First-principles data

ordered CaSe$_{0.5}$S$_{0.5}$ (I$\bar{4}$2d, tetragonal)
functional: r2SCAN+rVV10
calculated band gap: 3.65 eV

Hg$_{24}$Zn$_7$RuSe$_{32}$ (Fmm2, orthorhombic)
functional: r2SCAN+rVV10
largest local moment: 0.92 μ_B
magnetization: 0.00 T
spin polarization ratio at the Fermi energy (absolute value): 0.00 %
E(lowest non-FM order) − E(FM): -11 meV per magnetic atom

YPdZn (Pnma)
functional: r2SCAN
E$_{form}$: -0.77 eV/atom

Nb$_3$Be$_3$C (Fd$\bar{3}$m, cubic)
functional: r2SCAN
incompressibility: 147 GPa

PbAc$_2$I$_2$ (R$\bar{3}$m, rhombohedral)
functional: the RPA on parting layers (on PBEsol's orbitals, with r2SCAN+rVV10's spacing and relaxation)
E$_{exf}$ (RPA): 8.3 meV Å⁻²

olivine-type Er$_2$ZnS$_4$, P at the S position (PS)
functional: r2SCAN, against HSE06's band edges
remark: 4f levels left out
depth of the defect's deepest level from the nearer band edge: 1.32 eV
dopant acceptor ionization energy E$_A$ − E$_V$: 1.32 eV

ScGeO (P4/nmm)
functional: r2SCAN+rVV10
net magnetization: 0.00 μB per atom

hcp Zn, non-spin-polarized
functional: r2SCAN
crystallographic density D$_x$: 7.57 g/cc
E$_{coh}$: 1.47 eV/atom
electronic density of states at the Fermi level N(E$_F$): 0.183 per eV per atom
experimental value: Zn (P63/mmc): cohesive energy 131 kJ/mol, or 1.36 eV per atom; Zn (distorted hcp, P63/mmc): density 7.14 g/cm³ (298 K)